DFT results

gas-phase conversion of NbF5 to Nb(SiHCl2)F4 via silylation by SiH2Cl2 with release of HF | PBE0-D3(BJ)//ωB97X-D3(BJ) (remark: not checked against measurements) | H(TS) − H(separated reactants) at 298 K on the singlet (S = 0) surface 151.9 kJ/mol
SiBCN (amorphous, 8 at% H, model formula Si28B24N54C8H10), one CH4 molecule, lowest-energy interstitial site of one cell, centre 3.09 Å from the nearest pristine host atom, shortest nonbonded contact H···H 2.58 Å | r2SCAN+rVV10 (remark: not checked against measurements; the glass is a bond-switching model; for the intact gas, which may also react with the glass) | insertion energy (from the gas phase, negative when bound) -0.45 eV | ΔZPE of dissolution 0.02 eV
amorphous 3:2:1 indium-gallium-zinc oxide, random atom, in the absence of defects | LAK ΔSCF on r2SCAN geometries (remark: not checked against measurements; a learned potential made the glass) | mean core-level binding-energy shift ΔEB of O 1s (4 sites bonded to 2 In and 1 Ga, zero at the O average of the defect-free film) -0.01 eV | mean core-level binding-energy shift ΔEB of O 1s (3 sites bonded to 3 In and 1 Ga, zero at the O average of the defect-free film) 0.07 eV | site-averaged Zn 2p CLS (4 sites, site BE minus mean Zn BE in the defect-free film) -0.02 eV | Zn 2p binding energy minus its mean over Zn atoms in the defect-free film, lowest of 4 sites -0.29 eV | highest Zn 2p core-level shift among 4 sites, relative to the mean Zn 2p binding energy of the defect-free film 0.25 eV | 1σ spread of the Zn 2p core-level binding-energy shift over 4 sites 0.23 eV
Ge(100)-2×1:H, with a single H on every dimer atom, reaction Ge-H* + BCl3 → Ge-Cl* + BHCl2, 1.28 nm² surface unit cell | optB88-vdW//r2SCAN+rVV10 (remark: r2SCAN+rVV10 missed its lab check on barriers) | ETS − EIS, with the adsorbed state as initial state (IS) 0.34 eV | ETS − E(separated reactants) -0.05 eV
capture of a free electron by vapor-phase As(NH2)3 with dissociation to As(NH2)2⁻ + NH2 | r2SCAN-D4//ωB97X-D3(BJ) (remark: not checked against measurements) | thermochemical reaction threshold ΔE(0 K) 2.30 eV
GaAs(110)-supported Au_3 cluster (bare support), best structure from the search, no reaction with the substrate | r2SCAN+rVV10 (remark: this method missed its lab check) | binding energy per atom relative to isolated adatoms (positive = bound) 0.58 eV | adatom detachment energy (one atom, final state an isolated adatom) 0.78 eV | E_f/atom, referenced to the bulk metal 0.77 eV | Eb/n relative to isolated gas-phase atoms (positive = bound) 3.05 eV
Cu(111)-adsorbed Si(CH3)3(N(C(CH3)(NCH3))(CH3)) | r2SCAN+rVV10//rev-vdW-DF2 (remark: the same calculation in rev-vdW-DF2 missed its lab check) | energy of adsorption (negative = exothermic) -1.27 eV | formation energy relative to CH4(g), NH3(g), SiH4(g) and H2(g) 4.31 eV
anatase TiO2 with 1 Pb for Ti and 1 O vacancy in 8 formula units, lowest arrangement found, stress-free, space group Cm, the ideal anatase cell's axes a ≤ b | LDA (remark: the same calculation in PBEsol on the r2SCAN+rVV10 structure missed its lab check; the anatase cell is partly reconstructed) | ion-clamped dielectric constant in the a direction 6.40 | relative permittivity at optical frequencies for E ∥ b 5.80 | electronic (ion-clamped) permittivity along c 5.93
interstitial H in amorphous In-Ga-Zn oxide (In:Ga:Zn = 3:1:2), mean over samples, Fermi level at the conduction band minimum, against ½H2 | r2SCAN (remark: a learned potential made the glass; the activation energy is too high, to judge by measurements) | sum of the lowest formation energy and the long-range migration barrier, charge +1 -0.17 eV
Ti_3 supported on Si(100)(2×1)-H, two H per dimer (one on each dimer atom), lowest-energy structure found, surface reactions included | PBEsol (remark: the same calculation in r2SCAN+rVV10 missed its lab check; an atom lies within the surface; it reacts with the surface, and a lower structure may well be missing) | binding energy per atom relative to isolated adatoms (positive = bound) 1.27 eV | E_f/atom, referenced to the bulk metal 0.45 eV | Eb/n relative to isolated gas-phase atoms (positive = bound) 5.37 eV
surface reaction Zn(C2H5)_ad → Zn_ad + C2H5_ad on Rh(111) | r2SCAN+rVV10//rev-vdW-DF2 (remark: the same calculation in rev-vdW-DF2 missed its lab check; the slab's lower magnetic state isn't used) | intrinsic activation energy of the surface step, from the adsorbed reactant 0.36 eV
the aqueous cleavage of the Si-O bond of Si(OH)3-OSi(OH)3 (a cluster model of SiO2) by F⁻, 4 further explicit waters, etchant at 1 mol/L, associative path | ωB97M-V/SMD//B3LYP-D4 (remark: this method missed its lab check) | Eel(reactant complex) − Eel(separated reactants) -87.1 kJ/mol | electronic energy change from the separated reactants to the first transition state (forming the Si-F bond) -71.5 kJ/mol | adduct-intermediate electronic energy measured from the reactants at infinite separation -85.3 kJ/mol | relative electronic energy of TS2 (Si-O scission, separated reactants as zero) -38.9 kJ/mol | relative electronic energy of the product complex (separated reactants set to zero) -57.9 kJ/mol